{"formula": "SiH3(NMe2) adsorbed on α-cristobalite SiO2(101) with 4.9 single silanols per nm²", "case": "adsorbed as the whole molecule, 0.61 per square nanometre", "xc": "RPA@PBEsol//r2SCAN+rVV10", "remark": "not checked against measurements", "adsorption energy (negative if bound) [eV]": -0.59}
{"formula": "EtNH2 adsorbed on bare NiAl(110)", "case": "adsorbed as the whole molecule, 1.08 per square nanometre", "xc": "vdW-DF2", "remark": "the same calculation in r2SCAN+rVV10 missed its lab check", "adsorption energy (negative if bound) [eV]": -0.84}
{"formula": "2,4-dimethyl-1,3-pentadiene adsorbed on hydroxylated α-Al2O3(0001), with 15.3 bridging OH per nm²", "case": "adsorbed as the whole molecule, 0.73 per square nanometre", "xc": "ωB97M-V//r2SCAN+rVV10", "remark": "not checked against measurements", "adsorption energy (negative if bound) [eV]": -0.77}
{"formula": "atomic N adsorbed on bare monoclinic HfO2(001)", "case": "coverage 0.95 per nm²", "xc": "rev-vdW-DF2//r2SCAN+rVV10", "remark": "not checked against measurements; the surface is metastable, as it has a lower form; a bond of the surface opens", "adsorption energy (negative if bound) [eV]": -2.75, "adsorption energy relative to ½ N2 [eV]": 2.40}
{"formula": "AlMe3 adsorbed on hydroxylated hexagonal La2O3(0001), with 10.0 OH per nm²", "case": "adsorbed as the whole molecule, 0.83 per square nanometre", "xc": "RPA@PBEsol//r2SCAN+rVV10", "remark": "not checked against measurements; one of several forms of this termination; counts from the monomer, though the vapour can be largely dimers; the surface is metastable, as it has a lower form; a bond of the surface opens", "adsorption energy (negative if bound) [eV]": -1.99}
{"formula": "CoCp(CO)2 adsorbed on β-Si3N4(0001) with 6.0 NH2 and 6.0 NH per nm²", "case": "adsorbed as the whole molecule, 0.67 per square nanometre", "xc": "rev-vdW-DF2//r2SCAN+rVV10", "remark": "not checked against measurements", "adsorption energy (negative if bound) [eV]": -0.47}
{"formula": "RuO2 adsorbed on Ru(0001) with a precoverage of 3.9 CO nm⁻²", "case": "cell cross-section 1.02 nm^2", "xc": "RPBE//rev-vdW-DF2", "remark": "the same calculation in rev-vdW-DF2 missed its lab check on clean surfaces", "adsorption energy E_ads (negative = bound) [eV]": -3.23, "ΔΔE_ads vs. clean surface (positive = weaker binding) [eV]": 0.31}
{"formula": "aniline adsorbed on Mo(110), with half a layer of O in threefold hollows (2×1)", "case": "adsorbed as the whole molecule, 0.89 per square nanometre", "xc": "rev-vdW-DF2", "remark": "not checked against measurements", "adsorption energy (negative if bound) [eV]": -1.22}
{"formula": "pyrrole adsorbed on Si(100)-(2×1), with one Cl on each dimer atom", "case": "coverage 0.85 per nm², intact", "xc": "RPBE-D3//r2SCAN+rVV10", "remark": "not checked against measurements", "adsorption energy (negative if bound) [eV]": -0.28}
{"formula": "HexSH adsorbed on 4H-SiC(0001), with one OH on each top Si atom", "case": "adsorbed as the whole molecule, 0.56 per square nanometre", "xc": "r2SCAN+rVV10", "remark": "not checked against measurements; an idealized termination", "adsorption energy (negative if bound) [eV]": -0.62}
{"formula": "CH3 adsorbed on a bare RuAl(110) slab", "case": "adsorbed as the whole molecule, 1.00 per square nanometre", "xc": "vdW-DF2", "remark": "the same calculation in r2SCAN+rVV10 missed its lab check", "adsorption energy (negative if bound) [eV]": -1.41}
{"formula": "ZnEt2 adsorbed on bare anatase TiO2(101)", "case": "adsorbed as the whole molecule, 0.52 per square nanometre", "xc": "HSE06-D3//r2SCAN+rVV10", "remark": "not checked against measurements", "adsorption energy (negative if bound) [eV]": -1.09}